{"compound": "Cd1 Pb2 S4 Sn1", "space_group": "P4mm, No. 99", "system": "ε_biax = +1.5% in the (001) plane, all other strains zero", "method": "r2SCAN", "mean distance to the nearest neighbour [Å]": 2.729, "shortest distance from S to its first shell of neighbours [Å]": 2.588, "longest distance from S to its first shell of neighbours [Å]": 3.292}
{"compound": "Co2 Fe5 Pt1", "space_group": "R3m, No. 160", "system": "ε_biax = +4.5% in the (0001) plane, all other strains zero", "method": "PBEsol", "mean distance to the nearest neighbour [Å]": 2.416, "shortest distance from Pt to its first shell of neighbours [Å]": 2.555, "longest distance from Pt to its first shell of neighbours [Å]": 2.954}
{"compound": "N5 Nb1 Ti4", "space_group": "I4/mmm, No. 139", "system": "in the Ti4CrN5 lattice", "method": "r2SCAN", "mean distance to the nearest neighbour [Å]": 2.083, "mean distance from the Nb site to its 6 nearest neighbours [Å]": 2.130}
{"compound": "As3 Bi1 Ga4", "space_group": "P-43m, No. 215", "system": "shear strain of +3% between the [001] and [110] directions", "method": "PBEsol", "mean distance to the nearest neighbour [Å]": 2.506}
{"compound": "La1 Si2 Zn2", "space_group": "P4/mmm, No. 123", "system": "in the Mg2LaSi2 lattice", "method": "r2SCAN", "mean distance to the nearest neighbour [Å]": 2.719, "mean distance from the Zn site to its 8 nearest neighbours [Å]": 2.899}
{"compound": "Ga1 In1 S1 Se2", "space_group": "P3m1, No. 156", "system": "in the InSbSSe2 lattice", "method": "r²SCAN+rVV10", "mean distance to the nearest neighbour [Å]": 2.643, "mean distance from the Ga site to its 6 nearest neighbours [Å]": 2.688}
{"compound": "Co1 Mn2 Pd3", "space_group": "Cmmm, No. 65", "system": "in the Mn2CoNi3 lattice", "method": "PBEsol", "mean distance to the nearest neighbour [Å]": 2.461, "mean distance from the Pd site to its 12 nearest neighbours [Å]": 2.483}
{"compound": "C2H6Cl2STe", "space_group": "P21", "system": "on the lattice of C2H6Cl2SSe", "method": "HSE06+D3", "mean distance to the nearest neighbour [Å]": 1.503, "mean distance from the Te site to its 3 nearest neighbours [Å]": 2.544}
{"compound": "Al1 Cd4 Ga1 Pd2", "space_group": "P-6m2, No. 187", "system": "ε_biax = +2.4% in the (0001) plane, all other strains zero", "method": "r2SCAN", "mean distance to the nearest neighbour [Å]": 2.747, "shortest distance from Pd to its first shell of neighbours [Å]": 2.602, "longest distance from Pd to its first shell of neighbours [Å]": 3.016}
{"compound": "Sr6CSeCl6", "space_group": "P4/mmm", "system": "on the lattice of Sr6CTeCl6", "method": "r2SCAN", "mean distance to the nearest neighbour [Å]": 2.888, "mean distance from the Se site to its 6 nearest neighbours [Å]": 3.160}
{"compound": "Ag2 O6 Ti1 W1", "space_group": "R3, No. 146", "system": "in the Ag2HfWO6 lattice", "method": "HSE06", "mean distance to the nearest neighbour [Å]": 1.981, "mean distance from the Ti site to its 6 nearest neighbours [Å]": 2.016}
{"compound": "CdIrLi2", "space_group": "I4/mmm", "method": "r2SCAN", "remark": "doubtful", "mean distance to the nearest neighbour [Å]": 2.726, "lattice constant c [Å]": 7.536}